Calculations on Pd2Ca [P63/mmc, no. 194] with r2SCAN meta-GGA yield an absorption cross section per unit volume of a small sphere in water from 400 to 700 nm of 18 μm²/μm³ and an absorption cross section per unit volume of a small sphere in water from 700 to 1350 nm of 5.1 μm²/μm³.

With r2SCAN meta-GGA, we obtain for K3SrB2O6 [P-3m1, no. 164] a visible light transmission (VLT) through a 10 nm film of 100 %, a spectral width of the indefinite-permittivity range of 0.25 eV and an average imaginary part of the interband relative permittivity (800–2500 nm) of 0.94.